Computed values

orthorhombic CrZrHfN3 in #44 / DFT-PBEsol (remark: doubtful) / near-Fermi-level density of states (DOS, window half-width ≈ 0.2 eV): 0.424 states/eV per atom
ZrTiSi2 in Pmmm, at 4 GPa / DFT-PBEsol / near-Fermi-level density of states (DOS, window half-width ≈ 0.2 eV): 0.496 states/eV per atom / average Fermi velocity: 4.921 10⁵ m/s
monoclinic NbTiGe2Si2 in #5, +2.25% shear strain between [010] and [100] / DFT-PBE / near-Fermi-level density of states (DOS, window half-width ≈ 0.2 eV): 0.280 states/eV per atom
CuIn2 in Amm2, at 1.5 GPa / DFT-PBEsol / near-Fermi-level density of states (DOS, window half-width ≈ 0.2 eV): 0.381 states/eV per atom
tetragonal CoFeLa2Si2 in #115, -2.25% biaxial strain in the (001) plane / DFT-PBE (remark: doubtful: the average over energy may be far from the value at the Fermi level itself, and can even change the other way) / near-Fermi-level density of states (DOS, window half-width ≈ 0.2 eV): 0.509 states/eV per atom
ReSSe, 2D sheet / DFT-r2SCAN / near-Fermi-level density of states (DOS, window half-width ≈ 0.2 eV): 1.052 states/eV per atom
FePd in P63/mmc, -2% biaxial strain in the (0001) plane / DFT-PBE / near-Fermi-level density of states (DOS, window half-width ≈ 0.2 eV): 0.702 states/eV per atom / average Fermi velocity: 4.253 10⁵ m/s / spin polarization near the Fermi level: -60.38 % / largest atomic spin magnetic moment: 2.934 μ_B; vs experiment: unstrained FePd (CuAuI type, P4/mmm): ordered moment 2.85 μB (for Fe)
AgSbSe2 in R-3m / LDA (VWN) (remark: doubtful) / near-Fermi-level density of states (DOS, window half-width ≈ 0.2 eV): 0.146 states/eV per atom
orthorhombic Ni2GeSi in #26, -1% biaxial strain in the (010) plane / DFT-r2SCAN / near-Fermi-level density of states (DOS, window half-width ≈ 0.2 eV): 0.266 states/eV per atom
Ta5CN4 in R-3m, at 1.5 GPa / DFT-PBEsol / near-Fermi-level density of states (DOS, window half-width ≈ 0.2 eV): 0.372 states/eV per atom
tetragonal NiCoFe in #107, +2% biaxial strain in the (100) plane, other dimensions held / DFT-r2SCAN / near-Fermi-level density of states (DOS, window half-width ≈ 0.2 eV): 0.778 states/eV per atom / average Fermi velocity: 3.404 10⁵ m/s / spin polarization near the Fermi level: -67.05 % / largest atomic spin magnetic moment: 2.944 μ_B
Ru in Fm-3m / DFT-PBE / near-Fermi-level density of states (DOS, window half-width ≈ 0.2 eV): 1.107 states/eV per atom / average Fermi velocity: 6.668 10⁵ m/s / GH: 190.3 GPa / E_VRH: 473.6 GPa / elastic tensor component C11: 477.6 GPa / elastic tensor component C12: 224.8 GPa; vs experiment: Ru (P63/mmc): shear modulus 175 GPa (298 K), Young's modulus 414 GPa (annealed)
hexagonal TiSeTe in #187 / PBE+D3(BJ) / near-Fermi-level density of states (DOS, window half-width ≈ 0.2 eV): 0.635 states/eV per atom
FeB-type HfSi in #62, +1.5% biaxial strain in the (001) plane / DFT-PBE / near-Fermi-level density of states (DOS, window half-width ≈ 0.2 eV): 0.224 states/eV per atom
B2 RuTa in Pm-3m / TPSS / near-Fermi-level density of states (DOS, window half-width ≈ 0.2 eV): 1.493 states/eV per atom / average Fermi velocity: 3.105 10⁵ m/s
orthorhombic Sn2GeSi in #25, -0.5% biaxial strain in the (001) plane / WC / near-Fermi-level density of states (DOS, window half-width ≈ 0.2 eV): 0.059 states/eV per atom